Calculated properties

We ran WC on Cu3Au-type PtCu3 (+3% uniaxial strain parallel to [110]) and found that its density of states within about 0.2 eV of the Fermi energy is 0.465 states/eV per atom and its Fermi-surface average of vF is 5.709 10⁵ m/s.
When Sr4SnTe5 (strontium tin telluride) (space group No. 139) (+1.5% uniaxial strain parallel to [001]) is calculated with r2SCAN, the lowest optical phonon frequency at Γ (imaginary shown as negative) is -75.59 1/cm.